Calculated properties

formula & symmetry & case & theory & remark & result \\
\hline
Pt₄Al₃Sn₅ & P-43m & - & r²SCAN & doubtful & D(E) averaged from about 0.4 eV below to about 0.4 eV above EF 0.242 states/eV per atom; enthalpy of mixing ΔH_mix from the Fm-3m end members PtSn₂ and PtAl₂ -3.734 meV per atom \\
La₄Pt₄MgCd & C2/m & - & r²SCAN & - & D(E) averaged from about 0.4 eV below to about 0.4 eV above EF 0.657 states/eV per atom; maximum zone-centre phonon frequency ω_max of the modelled cell 273.8 cm^-1; enthalpy of mixing ΔH_mix from the Immm end members La₂Pt₂Mg and La₂Pt₂Cd -4.111 meV per atom \\
CdZn4Se4Te & Imm2 & - & HSE06 & - & longest Se–X distance (X = first-shell neighbor) 2.642 Å \\
LiAgTaNbO₆ & R3 & - & MACE-MPA-0+D3(BJ) (machine-learned potential) & - & GH 59.98 GPa; Young's modulus (Voigt–Reuss–Hill average) 156.0 GPa; c11 224.7 GPa; c12 93.03 GPa; c13 84.88 GPa; c33 200.7 GPa \\
MgAl₂Se₄ & I-42m & -1.5% (001) biaxial strain & LDA & - & lowest zone-center optical phonon frequency (negative if imaginary) 83.38 cm^-1; ⟨ε∞⟩ 5.890; long-wavelength index of refraction (isotropic average) 2.427; birefringence Δn (ne − no) -0.078 \\
SrLaN₄ & C2 & - & r²SCAN & - & V/N 15.0 A^3/atom \\
Zr₂Ta₃Al & Cmmm & - & AM05 & - & D(E) averaged from about 0.4 eV below to about 0.4 eV above EF 1.159 states/eV per atom \\
GaScIn2N4 & Cm & - & LDA & - & V/N 11.3 A^3/atom \\